Simulation summary

Calculations on interstitial N inside the layer in free-standing monolayer ZrNCl (β) with HSE06 (remark: a further charge may be stable) yield a highest stable charge state of 1 e and a stable charge state, min. of -1 e.
Calculations on near-interfacial V_O in model 2 of an amorphous SiO2/InGaZnO4 bilayer, both layers amorphous (5.4 Å into the amorphous SiO2 from interface 1, total charge 0, reaction: Si-Si + a free H atom → Si• + H-Si, or a bridge of H) with r2SCAN (remark: one path at one site in one model; a doubtful saddle; no saddle lies above both ends; not checked against measurements) yield a reverse barrier of 1.10 eV.